Calculated properties

pristine Mo(110), reaction HCOOH → O2CH* + H* (by O-H scission), supercell area 1.12 nm², p_gas = 10 Pa / transition-state theory on rev-vdW-DF2//r²SCAN+rVV10 (remark: this method missed its lab check on sticking probabilities; with estimated vibrations) / decadic logarithm of the rate coefficient in s⁻¹ for reaction out of the adsorbed state at 250 °C 9.0
the gas-phase ion-pair formation e⁻ + CoClBr → CoBr⁺ + Cl⁻ + e⁻ / B2GP-PLYP-D3(BJ)//ωB97X-D3(BJ) (remark: not checked against measurements) / minimum energy thermochemically required for the reaction at 0 K 9.18 eV
amorphous Si3N4, surface groups: 4.3 NH2/nm² + 4.3 NH/nm², ethanethiol adsorbed, supercell area 1.16 nm², p_gas = 10 Pa / transition-state theory on optB88-vdW//r²SCAN+rVV10 (remark: not checked against measurements; one patch of a glass that a learned potential made; the slab has a lower form) / log10 θeq of the intact molecule at 250 °C, neglecting reactions -5.9
loss of one H atom from adsorbed CH3OH to the surface, forming CH2OH* and H*, on Si-terminated WSi2(112) in the tetragonal phase / harmonic transition-state theory on r²SCAN+rVV10//rev-vdW-DF2 (remark: the same calculation in rev-vdW-DF2 missed its lab check on barriers) / log10(kf/s⁻¹) at 200 °C -3.1 / log10(kf/s⁻¹) at 300 °C -0.3 / log10(kf/s⁻¹) at 400 °C 1.7 / base-10 logarithm of the per-site reverse rate constant in s⁻¹ at 300 °C and unit coverages -5.2 / log10 of the reactive sticking probability at 300 °C -9.4
the reaction B2* → 2 B* on Al-terminated θ-CuAl2(001) / harmonic transition-state theory on r²SCAN+rVV10//rev-vdW-DF2 (remark: the same calculation in rev-vdW-DF2 missed its lab check on barriers; the saddle has no imaginary mode on a rigid slab; the surface itself rearranges; the barrier may be too low, as DFT didn't follow the whole path) / log10(kf/s⁻¹) at 200 °C 2.2 / log10(kf/s⁻¹) at 300 °C 4.1 / log10(kf/s⁻¹) at 400 °C 5.5 / base-10 logarithm of the per-site reverse rate constant in s⁻¹ at 300 °C and unit coverages 6.8
hydroxylated rutile SnO2(110), with 4.7 terminal OH and 4.7 bridging OH per nm², after replacing 2.3 OH per nm² by Cl, surface area of 1.29 nm² per cell / HSE06//r²SCAN+rVV10 (remark: sensitive to the slab's thickness) / modification-induced vacuum level shift, measured against the potential deep inside the slab 0.51 eV
the reaction OH* → H* + O* on Sc/Si-terminated ScSi(010) (axes c < a < b) / r²SCAN+rVV10//rev-vdW-DF2 (remark: the same calculation in rev-vdW-DF2 missed its lab check; the program warned about an electronic state) / activation barrier relative to the adsorbed reactant 1.31 eV
elementary step Al(CH3CH(CH2)CH3)Cl2* → CH3CH(CH2)CH3* + AlCl2* on Al3Ti(110) with Al termination / RPBE//rev-vdW-DF2 (remark: this method puts whole depositions too far uphill) / surface reaction energy ΔE, each adsorbate in its own cell 0.17 eV
pristine Cu(111), reaction [C4H10N]* + HfCp(NMe2)3 → NMe2* + [C4H10N]Hf(C5H5)(NMe2)2 (HfCp(NMe2)3 = (cyclopentadienyl)tris(dimethylamido)hafnium) at a full inhibitor layer of butylamine (bound by BuNH2 → C4H10N* + ½ H2; 6.1 per nm²), less one molecule per cell,, A = 1.48 nm² per cell / optB88-vdW//r²SCAN+rVV10 (remark: not checked against measurements; a higher saddle may lie on the way; an inhibitor lifts off the surface, over an unknown barrier; from a constrained structure, not a true saddle; includes a rearrangement of the surface; the top may be a constrained point on the way into the layer) / ΔETS (vs. separated reactants) 1.84 eV / surface reaction barrier starting from the adsorbed state 2.62 eV
(100) 180° domain wall in orthorhombic Pca21 ZrO2, tetragonal pattern, in-register polar layers, +2% biaxial strain perpendicular to the polar axis / DFT (r2SCAN) (remark: not checked against measurements) / domain wall energy per unit area 138.2 mJ/m² / barrier to translate the whole wall by one step with each O remaining in its original cation tetrahedron 73.7 mJ/m² / polarization jump across the domain wall, O kept within its cation tetrahedron 84.7 μC/cm2
Ge(100)-(2×1):H with one H per dimer atom, etch step (*Ge)2(*GeH)GeH + H2(g) → (*Ge)2GeH2 + *GeH2 (H2 breaking the Ge-Ge dimer bond), simulation cell of 1.28 nm² / r²SCAN+rVV10 / μ⊥(TS) − μ⊥(initial surface) per cell, positive toward the vacuum 0.03 e Å / Δμ⊥ per cell (initial surface → adsorbed products, outward positive) 0.00 e Å
the gas-phase reaction Rh(thd)(CO)2 + NH3 → Rh(NH2)(CO)2 + Hthd, thd: 2,2,6,6-tetramethyl-3,5-heptanedionato / CCSD(T)//PBE0-D3(BJ) (remark: not checked against measurements) / heat of reaction at 298 K (ΔH, negative if exothermic) 160.5 kJ/mol